{"compound": "Pd5Au7", "space_group": "C2/m", "system": "(100) facet, 19.3 Å film", "method": "r2SCAN+SOC", "remark": "doubtful: it includes the strain energy of another functional's geometry", "surface energy [J m-2]": 1.41}
{"compound": "Ni3Cu", "space_group": "C2/m", "system": "(010) facet, 4.9 Å film", "method": "PET-OMat-S (machine-learned potential)", "surface energy [J m-2]": 2.31}